## Langmuir–Hinshelwood step CH<sub>3</sub>CH<sub>2</sub>OH* + F* → CH<sub>3</sub>CH<sub>2</sub>O* + HF* on the (111) surface of Rh precovered with 9.9 F per nm², 1.01 nm² cell
harmonic transition-state theory on r2SCAN+rVV10//rev-vdW-DF2 results
remark: the same calculation in rev-vdW-DF2 missed its lab check on clean surfaces' barriers; an adsorbed state may be short-lived; the slab's lower magnetic state isn't used
log10 of the backward rate constant in site⁻¹ s⁻¹ at 300 °C and unit coverages: 2.8